Simulation summary

TlBi2 (P6/mmm) | MACE-MPA-0 (machine-learned potential) | lowest zone-center optical phonon frequency (negative if imaginary) 30.31 cm⁻¹
GaSe, sheet, +1% biaxial strain in its plane | DFT-r2SCAN | lowest zone-center optical phonon frequency (negative if imaginary) 58.32 cm⁻¹
LaB6 (Pm-3m) | DFT (LDA) | lowest zone-center optical phonon frequency (negative if imaginary) 189.3 cm⁻¹
Ac2ZnSn (Fm-3m) | DFT-r2SCAN | lowest zone-center optical phonon frequency (negative if imaginary) 80.92 cm⁻¹
Co2AgAl (Fm-3m) | EAM (force field) | lowest zone-center optical phonon frequency (negative if imaginary) 164.3 cm⁻¹
InS (C2/m) | PBE+D3(BJ) | lowest zone-center optical phonon frequency (negative if imaginary) 53.68 cm⁻¹
LiInTe2 (P3m1), +1.5% biaxial strain in the (0001) plane | DFT-PBEsol | lowest zone-center optical phonon frequency (negative if imaginary) 33.89 cm⁻¹
SrZn2N2 (P-3m1) | PET-OMAD-S (machine-learned potential) | lowest zone-center optical phonon frequency (negative if imaginary) 130.9 cm⁻¹
MnCoSe (F-43m) | SevenNet-l3i5 (machine-learned potential) | lowest zone-center optical phonon frequency (negative if imaginary) 115.6 cm⁻¹
SrNiOTe (Cmcm) | DFT-PBE | lowest zone-center optical phonon frequency (negative if imaginary) 29.54 cm⁻¹
C (Fmmm) | GFN1-xTB (tight binding) | lowest zone-center optical phonon frequency (negative if imaginary) 763.9 cm⁻¹
chalcopyrite CdSnAs2 (I-42d) | DFT-PBEsol | lowest zone-center optical phonon frequency (negative if imaginary) 38.97 cm⁻¹
NaCdSb (Pnma), under biaxial strain of +0.8% in the (001) plane | DFT-PBEsol | lowest zone-center optical phonon frequency (negative if imaginary) 33.32 cm⁻¹
PdCoSi4 (P4/mmm), under biaxial strain of +1.5% in the (001) plane | DFT-PBEsol | lowest zone-center optical phonon frequency (negative if imaginary) 143.0 cm⁻¹
WZ AlAs, under biaxial strain of +3% in the (0001) plane | SCAN | lowest zone-center optical phonon frequency (negative if imaginary) 73.49 cm⁻¹
ReO3 (P6322), under biaxial strain of +3% in the (0001) plane | DFT-r2SCAN | lowest zone-center optical phonon frequency (negative if imaginary) 208.3 cm⁻¹
YSc3AlInP6 (Pmm2) | SevenNet-l3i5 (machine-learned potential) | lowest zone-center optical phonon frequency (negative if imaginary) -141.1 cm⁻¹
Mg7HgSe6Te2 (Amm2) | PET-OMAD-S (machine-learned potential) | lowest zone-center optical phonon frequency (negative if imaginary) 21.54 cm⁻¹
AuFeV2O7 (C2) | PET-OMat-S (machine-learned potential) | lowest zone-center optical phonon frequency (negative if imaginary) 84.33 cm⁻¹
ZnAl2ZrN4 (Pm) | PET-OMat-S (machine-learned potential) | lowest zone-center optical phonon frequency (negative if imaginary) 128.0 cm⁻¹
HfSe2, sheet | DFT-PBEsol | lowest zone-center optical phonon frequency (negative if imaginary) 95.16 cm⁻¹
Cs2HF (R-3m), +2.4% [0001] uniaxial strain, lateral dimensions fixed | DFT-PBE | lowest zone-center optical phonon frequency (negative if imaginary) 34.14 cm⁻¹
In3GaAs3Sb (Amm2) | r²SCAN+D3(BJ)-ATM | lowest zone-center optical phonon frequency (negative if imaginary) 31.47 cm⁻¹
half-Heusler NiTiSb | DFT-PBEsol | lowest zone-center optical phonon frequency (negative if imaginary) 214.6 cm⁻¹